{"compound": "monoclinic hafnium oxide", "space_group": "P21/c, #14", "system": "nearest-neighbor Sr_Hf–Ca_Hf pair", "method": "HSE", "pair binding energy (Fermi energy at mid-gap, > 0 is attractive) [eV]": -0.78, "pair binding energy (Fermi energy at the conduction band edge, > 0 is attractive) [eV]": -0.78}